First-principles data

[r²SCAN+rVV10] GeO2 with an amorphous structure, reaction Ge-O + H2 → Ge-H + H-O of one molecule with one Ge-O bond, single typical site, bond length 1.76 Å, target Ge coordination: 4 O, leaving O coordination: 2 Ge, bond angle at O: 126°, evaluated for the reaction product (remark: a learned potential made the glass; reducing the cations instead may be far more favourable): Bader charge on the attacked Ge atom = 2.14 e, Bader charge q(O) of the leaving atom = -1.23 e, Bader charge on the attacking H atom of the molecule = -0.26 e, Bader effective charge of the H atom that undergoes transfer = 0.65 e
[r²SCAN-D4//ωB97X-D3(BJ)] gaseous Rh(allyl), name: (allyl)rhodium (remark: not checked against measurements): VIE = 6.97 eV, adiabatic ionisation potential (AIP) = 6.93 eV, vertical EA = 0.33 eV
[r²SCAN] Ti substituting for Si at the (113) twin boundary in C54 TiSi2, one antisite atom per 0.72 nm², with a the shortest axis and c the longest (remark: not checked against measurements): impurity segregation energy at the most favourable site with respect to a substitutional lattice site in bulk TiSi2 (negative = exothermic) = -1.84 eV
[HSE06] wurtzite ZnO (space group P6_3mc), antimony-for-zinc substitution, ground-state structure at each charge state q (remark: not checked against measurements): formation energy relative to the unstrained crystal at -1.5% hydrostatic volume strain, charge +3, Fermi energy at the valence band edge = 264 meV, formation energy relative to the unstrained crystal at +1.5% hydrostatic volume strain, charge +3, Fermi energy at the valence band edge = -262 meV, strain-induced shift in formation energy under -2% in-plane biaxial strain on (001), q = +3, EF = E_VBM = 554 meV, strain-induced shift in formation energy under +2% in-plane biaxial strain on (001), q = +3, EF = E_VBM = -594 meV, strain-induced shift in formation energy for the lowest-energy defect orientation, uniaxial stress along [100], -1% strain, q = +3, EF = E_VBM = 130 meV, strain-induced shift in formation energy for the lowest-energy defect orientation, uniaxial stress along [100], +1% strain, q = +3, EF = E_VBM = -35 meV
[LAK on r²SCAN geometries] amorphous In-Ga-Zn oxide (In:Ga:Zn = 3:2:1), Ga atom (bonded to 4 O at 1.83 to 1.89 Å), defect-free, quenched sample 2 (remark: such values missed their lab check; a learned potential made the glass): C_Q (e²qQ/h) of ⁷¹Ga = 9.2 MHz
[r²SCAN+rVV10] Si(100)-(2×1) with two H per dimer, one on each dimer atom, reaction Si-H* + Hf(MeCp)2Me2 → Si-Me* + HfH(MeCp)2Me (Hf(MeCp)2Me2 = dimethylbis(methylcyclopentadienyl)hafnium), slab cell with a surface area of 1.18 nm²: Si–C separation at the saddle point for the bond that forms = 2.35 Å, Hf–H separation at the saddle point for the bond that forms = 1.96 Å, Si–H separation at the saddle point for the bond that breaks = 1.58 Å, lower bound on the saddle-point imaginary frequency = 158 cm^-1
[rev-vdW-DF2] hydroxylated α-Al2O3(0001), with 15.3 bridging OH per nm², band of the O-H stretch of hydrogen-bonded OH bonded to two Al (2 modes per cell) at the reacting site before the step O-H* + MoCl5 → O-MoCl4* + HCl, 1.4 nm² cell (remark: not checked against measurements): surface-normal component of the infrared intensity per cell = 0.4 km/mol
[RPBE + dilute-defect thermodynamics] Rh2Si (space group Pnma), Si on Rh's site, site of multiplicity 4 and symmetry .m., lowest such form found (remark: not checked against measurements): effective formation energy at 300 °C in the stoichiometric crystal = 2.53 eV, Arrhenius formation energy at 300 °C in Rh-rich material (0.2 at.% excess Rh) = 3.86 eV, Arrhenius formation energy at 300 °C in Si-rich material (0.2 at.% excess Si) = -0.01 eV
[CCSD(T)//ωB97X-D3(BJ)] electron-impact dissociative attachment of SiH3(CF3) gas forming SiH2(CF3) and H⁻ (remark: not checked against measurements): 0 K thermochemical threshold energy = 3.24 eV
[PBEsol] t-phase ZrO2 (P42/nmc) with 18.8% Bi (cation-site basis) and 4.69% compensating O vacancies (O-site basis), unstressed, disorder represented by a single Zr26Bi6O61 quasirandom cell (remark: not checked against measurements): smallest pseudocubic lattice constant = 5.155 Å, length of the middle pseudocubic axis = 5.162 Å, longest pseudocubic axis = 5.214 Å
[transition-state theory on ωB97M-V//PBE0-D3(BJ)] the gas-phase reaction BiH2(NiPr2) → BiH3 + iPrN=CMe2 (remark: not checked against measurements): log10[k∞(200 °C)/s⁻¹] = -12.8, log10[k∞(300 °C)/s⁻¹] = -8.2, log10[k∞(400 °C)/s⁻¹] = -5.0
[r²SCAN] H at an O vacancy site in amorphous Ga Zn oxide with Ga and Zn in the atomic ratio 1:1, mean of the values at the individual sites (remark: a learned potential made the glass; not checked against measurements; the RPA puts such levels lower in energy; some of its traps are shallow in r2SCAN, and may ionise in a larger cell): (+1/-1) thermodynamic transition level below the conduction band edge = -0.40 eV, depth of the ε(+1/-1) transition level below the CBM, after any downhill hop at each charge = -0.45 eV
[HSE06] beta-Si3N4, silver-for-silicon substitution, total magnetization (μB): 3 for q = 0, 2 for q = -1: total mass-weighted distortion ΔQ (0/-1) = 1.60 amu^½ Å, ΔR_max between charge states 0 and -1 = 0.12 Å
[r²SCAN with spin–orbit coupling + Boltzmann transport with a constant mean free path] Al4Sr10Si6O (space group Immm), structure optimized with r2SCAN, axes chosen so that c > b > a (remark: the same calculation in r2SCAN missed its lab check; the mean Hall coefficient's sign depends on the scattering that is assumed; so anisotropic that a polycrystal's value can lie far from the mean; numerically unsure, as it hardly conducts in one direction): weak-field ordinary Hall coefficient at 295 K with the magnetic field along the a axis = 369 ×10⁻¹⁰ m³/C, ordinary Hall coefficient R0 at 295 K in a weak field parallel to b (negative for electron-like carriers) = 0.323 ×10⁻¹⁰ m³/C, weak-field ordinary Hall constant at 295 K for a c-axis field (positive if hole-like) = 8.03 ×10⁻¹⁰ m³/C, orientationally averaged weak-field ordinary Hall coefficient at 295 K = 126 ×10⁻¹⁰ m³/C
[ωB97M-V//ωB97X-D3(BJ)] gas-phase dissociation BMeBr2 → BMeBr + Br (remark: not checked against measurements): dissociation energy at 0 K = 4.39 eV
[r²SCAN] amorphous In-Ga oxide (In:Ga = 1:2), O atom (bonded to 2 In and 1 Ga at 1.86 to 2.17 Å), defect-free, quenched sample 1 (remark: such values missed their lab check; a learned potential made the glass): C_Q(¹⁷O) = 4.88 MHz, quadrupolar asymmetry parameter ηQ = 0.87
[LAK + Landauer transport] Si-terminated fluorite CoSi2(111) / about 10 Å of melt-quenched TaN / Si-terminated fluorite CoSi2(111) junction, lowest-energy configuration among 3 small samples, ordered bottom → top, parallel close-packed directions, leads aligned to each other (remark: the same calculation in r2SCAN missed its lab check on sharp joins of pure metals; a learned potential made the glass): areal resistance = 5.00 fΩ m², R̄ = 80.4 %, ballistic Landauer conductance per unit area = 0.1607 ×10¹⁵ S/m²
[B2GP-PLYP-D3(BJ)//ωB97X-D3(BJ)] gas-phase dissociation AlMe2(vinyl) → AlMe(vinyl) + CH3 (remark: not checked against measurements): dissociation energy at 0 K = 3.47 eV
[r²SCAN] SrAu2Ge2 (space group I4/mmm), r2SCAN structure: G/A (ballistic) across (001) = 0.618 ×10¹⁵ S/m², G/A (ballistic) across (100) = 0.477 ×10¹⁵ S/m², G/A (ballistic) across (110) = 0.459 ×10¹⁵ S/m², G/A (ballistic) across (101) = 0.497 ×10¹⁵ S/m², G/A (ballistic) across (111) = 0.477 ×10¹⁵ S/m²
[r²SCAN on r²SCAN+rVV10 geometries] SiO2(101) (α-cristobalite, single SiOH: 4.9 nm⁻²), N atom (in C6H19N3Sb; bonded to H, 2 C and Sb) of reacted Sb(NMe2)3 (turned into C6H19N3Sb (with H from the slab, on O)), coverage = 0.61/nm2 (remark: other products may be lower; less sure, as electrons probably drifted into a level that the hole pulls down): net Bader charge of the core-ionized nitrogen atom, core-hole charge included = -1.24 e, increase in the adsorbate's Bader electron population with the core hole (an overestimate of the charge transfer) = 0.09
[CCSD(T)//ωB97X-D3(BJ)] the gas-phase ion-pair formation e⁻ + NiF2 → NiF⁺ + F⁻ + e⁻ (remark: not checked against measurements): 0 K thermochemical threshold energy = 11.11 eV
[detailed balance with unit sticking on optB88-vdW//rev-vdW-DF2] CH2NH adsorbed on the Al/Ir-terminated IrAl(110) surface (remark: the same calculation in rev-vdW-DF2 missed its lab check on binding energies): log10 of the rate constant for desorption in s⁻¹ at 200 °C = 1.9, log10 of the rate constant for desorption in s⁻¹ at 300 °C = 4.7, log10 of the rate constant for desorption in s⁻¹ at 400 °C = 6.7
[LAK on r²SCAN geometries] SiGe (F-43m) at 6.25% Al occupancy of the Ge site (1.5×10²¹ Al atoms per cm³), periodically doped ordered alloy, neutral impurities, r2SCAN cell parameters from before doping, excluding SOC (remark: not checked against measurements): doped-to-undoped band velocity ratio at the Fermi surface, corrected for supercell band folding = 0.98, Fermi-surface spectral weight of the unfolded band = 83 %, contribution of aluminum orbitals to the band on the Fermi surface (FS) = 5.2 %, Fermi-surface band character from the original atom on the dopant site, before substitution = 3.6 %
[transition-state theory on r²SCAN+rVV10] one adsorbed H atom on an Ru(0001) substrate (remark: this method missed its lab check on barriers; the program warned about an electronic state; only a scale, as the barrier is under 3 kT): per-path rate constant for hopping in the lowest-barrier direction at 400 °C = 1.4e+12 s⁻¹